Computed values

CH2CoO3 [R-3] / r2SCAN+U+rVV10 / net magnetic moment μ: 0.1 Bohr magnetons per atom
Mg2Cr3VS8 [R-3m] / r²SCAN / average electron effective mass: 2.10 m0
Fe2Ni3Pd3 [Pmmm] / r²SCAN / mean atomic volume: 13 Å³/atom
VMo2S4 [C2/c] / r²SCAN / per-atom electron population of the occupied V(3d) states: 3.8 / normalized first moment of the occupied V 3d projected density of states about the VBM: -1.93 eV / per-atom electron population of the occupied Mo(4d) states: 5.2 / normalized first moment of the occupied Mo 4d projected density of states about the VBM: -3.55 eV / per-atom electron population of the occupied S(3p) states: 4.5 / normalized first moment of the occupied S 3p projected density of states about the VBM: -4.74 eV
LuAg3Cl6 [R-3] / r2SCAN + SOC / spin splitting of the valence band: 0.00 meV / spin-splitting parameter α of the valence band: 0.00 eV Å / spin-splitting energy ΔE (CB): 0.00 meV / conduction band spin splitting parameter αc: 0.00 eV Å
MnRhZn2 [Fm-3m] / r²SCAN / slope of ln(magnetic moment) vs. ln(volume): 0.49 / bulk modulus (K): 146 GPa
Ba5SrMg4 [P4/mmm] / r²SCAN / bulk elastic modulus: 14 GPa
Rh4PdPt3 [C2/m] / r²SCAN / avg. Bader charge (Rh): 0.16 e / avg. Bader charge (Pd): 0.01 e / avg. Bader charge (Pt): -0.21 e
face-centered cubic Ac / r²SCAN / per-atom electron population of the occupied Ac(6d) states: 2.3 / barycentre of the filled part of the Ac 6d band referenced to the Fermi energy: -0.99 eV / per-atom electron population of the occupied Ac(5f) states: 0.1 / barycentre of the filled part of the Ac 5f band referenced to the Fermi energy: -0.74 eV
Pd3AuAl2 [P21/m] / r²SCAN / elastic stiffness constant C46: 2.9 GPa
La2Pd2Zn15 [R-3m] / r²SCAN / ΔHf: -0.4 eV/atom
HfZr3Sb2P2 [P3m1] / r²SCAN / calculated band gap Eg: 0.0 eV